{"compound": "Gd3BiO3(100) [C2/m] with a PtIn2(111) [Fm-3m] overlayer", "method": "r2SCAN+rVV10", "shortest distance across [Å]": 2.27, "interface dipole [eV]": 1.31}
{"compound": "Ge/Si0.125Ge0.875 on Ge(110)", "method": "HSE06 + SOC", "electron barrier from the first layer into the second [eV]": -0.038, "hole barrier from the first layer into the second [eV]": 0.089, "calculated first layer's gap [eV]": 0.716, "calculated second layer's gap [eV]": 0.767}
{"compound": "NaTaO3/BiAlO3 interface, strained to BiAlO3 (001)", "method": "a dielectric-dependent hybrid + SOC", "remark": "this method failed a lab check: barrier for electrons", "electron barrier from the first layer into the second [eV]": -0.390}
{"compound": "RuAl(110)/PtCoO2(01−12) (delafossite structure)", "method": "r2SCAN+rVV10", "spacing [Å]": 1.72}
{"compound": "I4/mmm NbPd3(001) on Fm-3m LuN(100)", "method": "r2SCAN+rVV10 with HSE06 band edges", "remark": "this method failed a lab check: a barrier's change between two metals on one substrate", "electron barrier [eV]": -0.20, "hole barrier [eV]": 1.26}
{"compound": "ZnxCd1−xS (x = 0.4375)/GaAs interface, strained to Ge (110)", "method": "HSE06 + SOC", "remark": "this method failed a lab check: barrier for electrons", "electron barrier from the first layer into the second [eV]": 0.321}
{"compound": "P42/mnm RuO2(110) on P41212 SiO2(001)", "method": "r2SCAN+rVV10 with HSE06 band edges", "remark": "this method failed a lab check: a barrier's change between two metals on one substrate", "electron barrier [eV]": 4.70, "hole barrier [eV]": 2.85}
{"compound": "HfSSe/InSe bilayer", "method": "r2SCAN+rVV10 with HSE06 band edges", "electron barrier from the lower sheet into the upper [eV]": -0.699}
{"compound": "Ga0.6Nb0.4O1.9/GaN interface", "method": "r2SCAN with hybrid band edges", "remark": "a learned potential made the glass", "hole barrier [eV]": 1.338}
{"compound": "I-42d AgInS2(110) on P-4m2 AlInP2(112) [zincblende (110)], fit 2", "method": "HSE06", "remark": "not checked against measurements", "valence offset (film less substrate) [eV]": -0.32, "conduction offset (film less substrate) [eV]": -1.05}
{"compound": "β-(InxGa1−x)2O3 (x = 0.125)/β-Al0.25In0.25Ga1.5O3 interface, strained to β-Ga2O3 (010)", "method": "a dielectric-dependent hybrid + SOC", "electron barrier from the first layer into the second [eV]": 0.217, "calculated first layer's gap [eV]": 4.846, "calculated second layer's gap [eV]": 5.016}
{"compound": "MgRh2O4(111) [Fd-3m] with a Rb2Te(111) [Fm-3m] overlayer", "method": "r2SCAN+rVV10", "work of separation [J/m²]": 1.25, "shortest distance across [Å]": 2.65, "interface dipole [eV]": -1.55}
{"compound": "SrTe(100) [Fm-3m] with a Bi2Ru2O7(100) [Fd-3m] overlayer", "method": "r2SCAN+rVV10", "shortest distance across [Å]": 2.36, "interface dipole [eV]": 0.18}
{"compound": "PbS(110) [Fm-3m]/Pb2O3(10-1) [P21/c] interface", "method": "r2SCAN+rVV10 with HSE06 band edges", "valence offset (film less substrate) [eV]": 1.80}
{"compound": "Bi2OS2(001) [P4/nmm] with a VN(100) [Fm-3m] overlayer", "method": "r2SCAN+rVV10", "remark": "this method failed a lab check: work of separation", "work of separation [J/m²]": 0.89}
{"compound": "I-42d AgGaSe2(101) on I-42d CdSnP2(101)", "method": "r2SCAN+rVV10", "remark": "this method missed its lab check", "valence offset (film less substrate) [eV]": -0.03, "conduction offset (film less substrate) [eV]": -0.05}